Computed values

crystal, symmetry, system, method, remark, result
L12-ordered Pt3Co(111) slab, -, 11.1 Å thick layer, r²SCAN, -, mean nearest-neighbor separation 2.684 Å; vertical distance between the film's topmost and bottommost nuclei 8.909 Å; smallest interatomic separation 2.655 Å
β-TeO3, -, "substitutional Ge impurity at the Te site, 1 of 8 replaced", vdW-DF2, -, total spin magnetic moment of the cell 2 Bohr magnetons; largest on-site spin moment 0.227 Bohr magnetons
InGaSTe, Pm, "Bi substituting for Te (4-fold site), 1 in 8", SCAN+rVV10, "doubtful: the moment doesn't fit the electron count, so bands are partly filled on this k-mesh", total spin magnetic moment of the cell 0.762 Bohr magnetons; largest on-site spin moment 0.082 Bohr magnetons
Mo2W5Nb, No. 12, "neutral H interstitial, 24-atom supercell, elemental reference states", GAM, doubtful: it includes the strain energy of another functional's geometry, E_f 0.86 eV